Formula  Space group  Case  Theory  Remark  Result  experiment
GaAl5P6  R3, No. 146  neutral vacancy on the phosphorus sublattice (site 2 of 4), 48-atom cell  DFT (LDA)  -  total spin magnetic moment of the cell 0.999 μB; maximum atom-resolved spin moment 0.475 μB  -
NaLiRa2Ag2As4  C222, No. 21  -  LAK  doubtful: it includes the strain energy of another functional's geometry  LiRaAgAs2–NaRaAgAs2 mixing energy (I-4m2 endmembers as reference) 1.342 meV per atom  -
(110) TiTaMoAl surface  P4mm, No. 99  11.5 Å film  rev-vdW-DF2  -  D(E) averaged from about 0.2 eV below to about 0.2 eV above E_F 0.778 states/eV per atom  -
OsO2Cl2  -  chlorine-site fluorine in a sheet, 1 in 8  DFT (LDA)  -  D(E) averaged from about 0.4 eV below to about 0.4 eV above E_F 0.687 states/eV per atom  -
Ba3ZrRu2O9  P63/mmc, No. 194  ruthenium-site bismuth, 1 in 4  r2SCAN+D3(BJ)  -  substitution energy 1.50 eV  -
Mg2Cd3Se2Te3  Imm2, No. 44  -  DFT-HSE06  -  theoretical energy band gap 1.89 eV  -
SnGe2SiTe5S3  P1, No. 1  -  DFT-PBEsol  -  crystal density 4.753 g cm⁻³; average nearest-neighbour interatomic distance 2.383 Å; cell parameter a 5.660 Å; unit-cell edge length b 6.070 Å; lattice parameter c 10.44 Å; mean nearest-neighbour (NN) distance of tellurium for a coordination number of 2 2.642 Å  -
(100) Pb3S2Se surface  P21/m, No. 11  14.6 Å film  DFT-HSE06  -  valence band maximum below the vacuum level 4.99 eV  -
In2BiSbTe4  P2/m, No. 10  tellurium-site selenium (next to 2 Bi, 3 In and 1 Sb), 1 in 16  DFT-PBEsol  -  theoretical occupied-unoccupied gap 0.000 eV  -
Hf2Zr3Se10  C2/m, No. 12  -  TASK  -  directionally averaged hole effective mass (harmonic mean) 0.310 mₑ  -
SrPtAl6  P4/mmm, No. 123  platinum-site silver, 1 in 4  PET-OMat-S (machine-learned potential)  -  substitution energy 2.49 eV  -
Nb4Sn3  I4/mmm, No. 139  -  r2SCAN+rVV10  -  D(E) averaged from about 0.4 eV below to about 0.4 eV above E_F 0.542 states/eV per atom  -
(100) CaLa2Pd surface  Pnma, No. 62  11.1 Å film  vdW-DF3-opt1  doubtful: it includes the strain energy of another functional's geometry  E_surf 1.01 J/m²  -
chalcopyrite CuGaTe2  I-42d, No. 122  gallium-site palladium, 1 in 10  DFT-r2SCAN  -  substitution energy 1.18 eV  -
TiAuZnGa  P-1, No. 2  -  DFT-PBEsol  -  Debye temperature from elastic wave velocities 325.5 K  -
(001) FeAuSb4 surface  P21/c, No. 14  12.9 Å film  MS0  -  theoretical energy band gap 0.00 eV  -
Pb4Sn2S2Te3Se  Cm, No. 8  -  DFT-HSE06  doubtful  directionally averaged hole effective mass (harmonic mean) 0.132 mₑ  -
MgNiN  P42/mmc, No. 131  magnesium-site tin, 1 in 8  DFT-PBEsol  -  substitution energy 2.40 eV  -
ScRu2RhGa4  R-3m, No. 166  gallium-site indium (next to 6 Ga, 1 Rh, 4 Ru and 3 Sc), 1 in 16  rev-vdW-DF2  -  D(E) averaged from about 0.4 eV below to about 0.4 eV above E_F 0.402 states/eV per atom  -
Na2AlScTeSe3  C2/m, No. 12  -  DFT-HSE06  -  enthalpy of formation -1.32 eV/atom  -
MoW6Al  C2/m, No. 12  -  DFT-r2SCAN  -  atomic volume 15.7 Å³/atom  -
Pd6AgAlGa  Fmm2, No. 42  -  SCAN+rVV10  -  enthalpy of formation -0.50 eV/atom  -
β-Co  -  -  DFT-PBEsol  -  cell parameter a 3.467 Å  a = 3.552 Å (β, fcc, 298 K)
(11-20) Sc2SbSe surface  P-6m2, No. 187  3.9 Å film  DFT-HSE06  -  theoretical energy band gap 0.00 eV  -
NiPt3Ag5  Imm2  -  SevenNet-l3i5 (machine-learned potential)  -  bulk modulus B 128 GPa  -
WSnS4  P1  -  rVV10  -  bulk modulus B 34 GPa  -
YPo  Fm-3m, No. 225  neutral vacancy on the yttrium sublattice, 32-atom cell, Y-rich  DFT-HSE06  doubtful: it includes the strain energy of another functional's geometry  E_form -0.62 eV  -
Co2HfSi2  I4/mmm, No. 139  cobalt-site gallium, 1 in 10  BEEF-vdW  -  substitution energy 1.93 eV  -
MnCoGe  P63/mmc, No. 194  germanium-site iridium, 1 in 12  DFT-HSE06  doubtful: it includes the strain energy of another functional's geometry  substitution energy 2.65 eV  -
CaV4O10  Pm  Ti substituting for V (site 2 of 4), 1 in 8  DFT-r2SCAN  -  cell parameter a 4.679 Å; unit-cell edge length b 3.592 Å; lattice parameter c 11.44 Å; d_avg (doped site to nearest atom) 1.643 Å; relative change in mean atomic volume 0.003 %  -
Ti4SiN2  Cmcm, No. 63  -  PET-OMAD-S (machine-learned potential)  -  bulk modulus B 190 GPa  -
ScCr6Ge6  P6/mmm  (10-11) surface, 7.6 Å film  r2SCAN+rVV10  doubtful: the cells may be in different spin or electronic states, so their differences needn't come from the stated change  D(E) averaged from about 0.2 eV below to about 0.2 eV above E_F 0.577 states/eV per atom  -